DFT results

According to r2SCAN on HSE06 geometries, a defect pair of a Si monovacancy and a P atom occupying a Si lattice site in 3C-SiC (No. 216) (3C polytype, charge 0, spin 3/2, about Cs symmetry, nucleus: Si with 4 C at 1.83 to 1.92 Å, 4.91 Å from the atom with the most spin, mean of 2 alike) has a Voronoi spin population of the atom of 0.005 electrons.
According to DD-PBE0 on HSE06 geometries, a defect pair of a H interstitial defect and a Ta atom occupying a Hf lattice site in monoclinic HfO2 (No. 14) (charge +1, spin 1/2, about C1 symmetry, nucleus: Ta with 7 O at 2.06 to 2.19 Å and 1 H at 2.35 Å, part of the defect and with the most spin) (remark: this charge is never the stable one) has a Voronoi spin population of the atom of 0.677 electrons.